Compound	Space group	System	Theory	Remark	Result
tetragonal VTe4 (vanadium telluride)	P4/nbm, #125	nanosheet, 1 layer thick	LDA	-	work function 5.2 eV
tetragonal silver lanthanum double tungstate	I-4, #82	-	LMBJ	-	computed band gap 2.8 eV
orthorhombic Fr2GeP2	Ibam, #72	neutral Ge self-interstitial (Ge_i), 30-atom simulation cell, with respect to the elemental phases	GGA-PBEsol	-	defect formation energy 1.4 eV
rhombohedral Cd3HgZnS5 (cadmium mercury zinc sulfide)	R3m, #160	-	GGA-PBEsol	-	elastic Debye temperature 218.9 K
monoclinic HfSi4Ge2C7	Cm, #8	-	GGA-PBEsol	-	volume 11 Å³/atom
hexagonal Pt2Ni12Si7 (platinum nickel silicide)	P-6, #174	-	SevenNet-l3i5 (machine-learned potential)	-	energy of formation -0.6 eV/atom
rhombohedral CoMn2TiO6 (cobalt manganese titanium oxide)	R3, #146	Sn-on-Mn substitution (SnMn) (site 1 of 2), substituted fraction x = 1/8	r²SCAN	-	net spin moment of the cell 23 μB; largest spin moment on one atom 4.400 μB
Hf6InN	R-3	As substituting for N, 1 in 4	HSE	-	density of states within about 0.4 eV of the Fermi level 0.594 states/eV per atom
Pd2AgGa	P4/mmm	(110) surface, 8.2 Å film	HSE12s	doubtful	work function 4.5 eV
trigonal Rb3ClBr2	P-3m1, #164	-	HSE	-	computed band gap 5.5 eV
monoclinic La5P4Sb(100)	C2/m, #12	12.4 Å thick film	vdW-DF-cx	-	density of states within about 0.2 eV of the Fermi level 0.254 states/eV per atom
tetragonal LaTa2Fe3 intermetallic	P4/mmm, #123	(110)-oriented surface, 6.4 Å thick film	GGA-PBEsol	-	work function 3.6 eV
monoclinic ZrV2SnSe8 (zirconium vanadium tin selenide)	C2, #5	nanosheet, 1 layer thick	vdW-DF-cx	-	net moment 0.2 μB/atom
hcp elemental tin(11-20)	P63/mmc, #194	6.7 Å thick film	r²SCAN	doubtful	density of states within about 0.2 eV of the Fermi level 0.337 states/eV per atom
La6P5S	C2/m	(010) surface, 6.3 Å film	optB88-vdW	doubtful: it includes the strain energy of another functional's geometry	surface energy 1.6 J/m2
rhombohedral Y3AlO6 (yttrium aluminum oxide)	R-3, #148	-	BLYP	-	computed widest gap near the Fermi level 4.829 eV; computed gap between filled and empty levels 4.829 eV